DFT results

Calculations on CoPt2Ni3 (P-3m1) with HSE06 (remark: doubtful: the run may have ended in a false, metastable or unconverged electronic or spin state) yield a magnetization M of 0.82 μB per atom.
With r2SCAN, we obtain for monoclinic MnFe3Co (#8) a magnetization M of 2.69 μB per atom.
With r2SCAN+rVV10, we obtain for rhombohedral trimanganese silicide (#166) a magnetization M of 1.81 μB per atom.
Calculations on the (101) surface plane of tetragonal CoPd2Al3 (#123) (slab thickness = 11.1 Å) with r2SCAN yield a magnetization M of 0.10 μB per atom.
Calculations on the (001) surface plane of triclinic Cd2CuP2O8 (#2) (slab thickness = 19.5 Å) with PBEsol yield a magnetization M of 0.08 μB per atom.
With r2SCAN+rVV10, we obtain for the (010) surface of NbFeGe (Pnma) (7.6 Å film) a magnetization M of 0.73 μB per atom.
Calculations on the (110) surface plane of L10 CoNi (slab thickness = 8.6 Å) with rMGGAC yield a magnetization M of 1.35 μB per atom.
With PBEsol, we obtain for CeAgCd2 (Fm-3m) a magnetization M of 0.18 μB per atom.
With PBEsol, we obtain for the (100) surface plane of orthorhombic copper(II) tantalate (#44) (slab thickness = 11.3 Å) a magnetization M of 0.11 μB per atom.
With PBEsol, we obtain for the (100) surface plane of tetragonal Co3Cu4 (#107) (slab thickness = 3.7 Å) a magnetization M of 0.75 μB per atom.
Calculations on the (110) surface of WFe5Al4 (P4/mmm) (8.1 Å film) with HSE12s yield a magnetization M of 1.31 μB per atom.
With HSE06, we obtain for the (10-11) surface of NaMnCl3 (R-3) (5.4 Å film) a magnetization M of 1.00 μB per atom.
Calculations on monoclinic ordered Fe8In0.5Ga0.5 (#12) with r2SCAN yield a magnetization M of 2.36 μB per atom.
With PBEsol, we obtain for the (010) surface plane of orthorhombic dimanganese boride (#70) (slab thickness = 3.5 Å) (remark: doubtful) a magnetization M of 0.84 μB per atom.
Calculations on the (100) surface plane of tetragonal KMnTe2 (#119) (slab thickness = 4.3 Å) with vdW-DF-C09 yield a magnetization M of 1.00 μB per atom.
Calculations on the (10-10) surface plane of D019 Ni3In (slab thickness = 13.7 Å) with r2SCAN yield a magnetization M of 0.24 μB per atom.
With PBEsol, we obtain for Pt3Ni2Al (Cmmm) a magnetization M of 0.19 μB per atom.
With r2SCAN, we obtain for the (010) surface plane of orthorhombic TiVO4 (#44) (slab thickness = 9.4 Å) a magnetization M of 0.17 μB per atom.
Calculations on tetragonal KNaSmTaO5 (#129) with HSE06 yield a magnetization M of 0.56 μB per atom.
With PBEsol, we obtain for rhombohedral NaSmSe2 (#166) a magnetization M of 1.25 μB per atom.
With PBEsol, we obtain for the (100) surface plane of tetragonal Cs2OsCl5Br (#107) (slab thickness = 7.3 Å) a magnetization M of 0.22 μB per atom.
With r2SCAN, we obtain for the (110) surface plane of tetragonal MgMnAu2 (#123) (slab thickness = 11.3 Å) a magnetization M of 1.12 μB per atom.
Calculations on cubic K2NaCrH6 (#225) with HSE06 yield a magnetization M of 0.30 μB per atom.
With PBEsol, we obtain for a (001) film of Ca4PtAu (~11 Å thick, indexed on the ordered crystal's axes, outermost Ca replaced by Eu) a magnetization M of 0.61 μB per atom.